First-principles data

Q: What does r²SCAN+rVV10 give for amorphous Si60Al40 oxynitride with 31% N (remark: a learned potential made the glass)?
A: The average Born effective charge of Al is 2.79 e, the average Born effective charge of N is -2.16 e, the average Born effective charge of O is -1.84 e and the average Born effective charge of Si is 3.18 e.

Task: estimate the r²SCAN+rVV10 result for Zr0.67Lu0.33O0.73N0.73 glass (remark: a learned potential made the glass; this method failed its lab check; its conductivities tend to be low).
Answer: κ_AF at 600 K 0.913 W m⁻¹ K⁻¹

Q: What does r²SCAN+rVV10 give for Ge33Se67 glass (at.%) (remark: a learned potential made the glass)?
A: The optical relative permittivity ε_opt is 6.32 and the static dielectric constant κ is 8.75.

Q: What does r²SCAN+rVV10 give for (SnO2)0.47(ZnO)0.3(ZrO2)0.23 glass (remark: a learned potential made the glass)?
A: The minimum thermal conductivity at 300 K (Cahill-Pohl model) is 1.0 W m⁻¹ K⁻¹, the high-temperature k_min from the Cahill model is 1.1 W m⁻¹ K⁻¹, the v_L is 5.43 km/s and the transverse sound velocity v_t is 2.76 km/s.